With r2SCAN with HSE06 band edges, we obtain for a Cl atom occupying an O lattice site in Ag3BiO3 (I4_1) (Wyckoff site 8b, x = 0.04, y = 0.28, z = 0.65, at equilibrium with the host's decomposition phases) (remark: further charges may be stable) an energy of defect formation with the Fermi level at the gap centre of 1.78 eV. Calculations on N on Te's site in CsNaTe (P4/nmm) (in the growth that favours it most) with r2SCAN+rVV10 with HSE06 band edges yield an energy of defect formation with the Fermi level at the gap centre of 2.74 eV. Calculations on a vacant O site in α-O2Te (in the growth limit that most favours this defect) with r2SCAN with HSE06 band edges (remark: further charges may be stable) yield an energy of defect formation with the Fermi level at the gap centre of 1.09 eV. Calculations on Hf on Y's site in Y2Se3 (Fddd) (site 16g at 0.12 0.12 0.04, in the growth that favours it most) with r2SCAN+rVV10 with HSE06 band edges yield an energy of defect formation with the Fermi level at the gap centre of -0.51 eV. Calculations on an O atom occupying an I lattice site in α-BeI2 (Ibam) (reservoirs: phases into which the host would decompose) with r2SCAN+rVV10 with HSE06 band edges (remark: further charges may be stable) yield an energy of defect formation with the Fermi level at the gap centre of 2.51 eV. Calculations on a Mg atom occupying an Al lattice site in ordered Ga0.875Al0.125As (F-43m) (in the growth limit that most favours this defect) with r2SCAN with HSE06 band edges yield an energy of defect formation with the Fermi level at the gap centre of 0.40 eV. Calculations on a C atom occupying a P lattice site in MgP4 (P2_1/c) (4e position (0.25, 0.21, 0.75), grown under conditions most conducive to this defect) with r2SCAN with HSE06 band edges yield an energy of defect formation with the Fermi level at the gap centre of 2.10 eV. With r2SCAN with HSE06 band edges, we obtain for a Se-on-Te antisite in ordered BeTe0.5Se0.5 (I-42d) (in the growth limit that most favours this defect) an energy of defect formation with the Fermi level at the gap centre of 0.05 eV. Calculations on a S atom occupying a Cl lattice site in Be2Cl6Te7 (Pnnm) (Wyckoff position 8h (0.14, 0.15, 0.15), chemical potentials set by the host's decomposition phases) with r2SCAN+rVV10 with HSE06 band edges yield an energy of defect formation with the Fermi level at the gap centre of 0.66 eV. With r2SCAN with HSE06 band edges, we obtain for an Er atom occupying a Sc lattice site in Al4Ba6O15Sc2 (P2/c) (in the growth limit that most favours this defect) an energy of defect formation with the Fermi level at the gap centre of 0.13 eV. Calculations on Se on Sn's site in Al4SnSe7 (Pc) (in the growth that favours it most) with r2SCAN+rVV10 with HSE06 band edges yield an energy of defect formation with the Fermi level at the gap centre of 1.57 eV. Calculations on a Mg atom occupying an Al lattice site in AgAlS4Zn2 (I-42m) (in the growth limit that most favours this defect) with r2SCAN with HSE06 band edges yield an energy of defect formation with the Fermi level at the gap centre of 0.27 eV. Calculations on P on Si's site in CuInSiS4 (I-4) (in the growth that favours it most) with r2SCAN with HSE06 band edges (remark: further charges may be stable) yield an energy of defect formation with the Fermi level at the gap centre of 0.67 eV. With r2SCAN with HSE06 band edges, we obtain for a Se-on-In antisite in chalcopyrite CuInSe2 (in the growth limit that most favours this defect) an energy of defect formation with the Fermi level at the gap centre of 1.32 eV. Calculations on an As-on-In antisite in luzonite-type In0.75Ga0.25As (P-43m) (in the growth limit that most favours this defect) with r2SCAN+rVV10 with HSE06 band edges (remark: further charges may be stable) yield an energy of defect formation with the Fermi level at the gap centre of 1.13 eV. Calculations on the H interstitial in AlK3P2 (P-1) (in the growth limit that most favours this defect) with r2SCAN+rVV10 with HSE06 band edges (remark: further charges may be stable) yield an energy of defect formation with the Fermi level at the gap centre of 0.37 eV. With r2SCAN with HSE06 band edges, we obtain for a vacant F site in AcFS (P4/nmm) (in the growth limit that most favours this defect) an energy of defect formation with the Fermi level at the gap centre of -0.80 eV. Calculations on an Al atom occupying a Si lattice site in BaKO7Si2Y (P2_1/c) (4e position (0.33, 0.73, 0.38), grown under conditions most conducive to this defect) with r2SCAN with HSE06 band edges yield an energy of defect formation with the Fermi level at the gap centre of -0.06 eV. Calculations on a F atom occupying an O lattice site in BaGa4O7 (Pmn2_1) (4b (0.13 0.72 0.86), allowed μ_i giving the lowest defect E_form) with r2SCAN with HSE06 band edges yield an energy of defect formation with the Fermi level at the gap centre of -0.20 eV. With r2SCAN with HSE06 band edges, we obtain for interstitial H in K2ZrSi3O9 (P63/m) (in the growth that favours it most) an energy of defect formation with the Fermi level at the gap centre of 1.23 eV. Calculations on Sn on Ge's site in GeSi7 (P-43m) (in the growth that favours it most) with r2SCAN with HSE06 band edges yield an energy of defect formation with the Fermi level at the gap centre of 0.59 eV. With r2SCAN with HSE06 band edges, we obtain for a Sb atom occupying a Sn lattice site in Ga4O7Sn (Pmn2_1) (in the growth limit that most favours this defect) (remark: further charges may be stable) an energy of defect formation with the Fermi level at the gap centre of 0.99 eV. With r2SCAN with HSE06 band edges, we obtain for a Zr atom occupying an Y lattice site in M-O4TaY (in the growth limit that most favours this defect) an energy of defect formation with the Fermi level at the gap centre of -1.00 eV. Calculations on a vacant S site in monoclinic Cu2S3Si (Cc) (Wyck. 4a, frac. coords. 0.37 0.42 0.12, most defect-favoring growth limit) with r2SCAN with HSE06 band edges (remark: further charges may be stable) yield an energy of defect formation with the Fermi level at the gap centre of 1.43 eV.